Q: What does GGA-PBEsol give for a neutral Pt monovacancy (site 1 of 3) in PdPt₅Ge₂Si (Cm, No. 8) (periodic cell with 27 atoms)?
A: The density of states within about 0.4 eV of the Fermi level is 0.225 states/eV per atom.